We ran r2SCAN on GaN (P63mc) (wurtzite structure, under a constant hydrostatic pressure of 8 GPa, in tension along [2-1-10], other stresses relaxed, stress and strain counted from the hydrostatic state) and found that its length of the most stretched Ga–N bond at 12.5% tensile strain is 2.001 Å, its length of the most stretched Ga–N bond at 15% tensile strain is 2.019 Å, its length of the most stretched Ga–N bond at 17.5% tensile strain is 2.038 Å, its length of the most stretched Ga–N bond at 20% tensile strain is 2.056 Å, its length of the most stretched Ga–N bond at 22.5% tensile strain is 2.072 Å and its length of the most stretched Ga–N bond at 23.8% tensile strain is 2.077 Å.